## BaMg2Zn2 [I4/mmm]
DFT (PBEsol) results
remark: without LO-TO splitting
highest zone-center phonon frequency: 221 cm-1

## SrMg4Sc [F-43m], uniaxially strained by +0.8% along [110]
HSE06 hybrid DFT results
remark: without LO-TO splitting
highest zone-center phonon frequency: 316 cm-1

## GeSi7C2 [R3m]
PET-MAD-S 1.6 (machine-learned potential) results
remark: without LO-TO splitting
highest zone-center phonon frequency: 764 cm-1

## Sn3S [R-3c]
DFT (PBEsol) results
remark: without LO-TO splitting
highest zone-center phonon frequency: 165 cm-1

## YPt2Zn3 [Imm2]
MACE-MPA-0 (machine-learned potential) results
remark: without LO-TO splitting
highest zone-center phonon frequency: 263 cm-1

## Ba3Ti2S6 [I4/mmm], ε_biax = +0.5% in the (001) plane
r2SCAN meta-GGA results
remark: doubtful; without LO-TO splitting
highest zone-center phonon frequency: 381 cm-1

## Ti2NbV2Fe [C2/m], ε_biax = -4.5% in the (100) plane
r2SCAN meta-GGA results
remark: without LO-TO splitting
highest zone-center phonon frequency: 409 cm-1

## TiZn2 [P-62m]
SevenNet-0 (machine-learned potential) results
remark: without LO-TO splitting
highest zone-center phonon frequency: 225 cm-1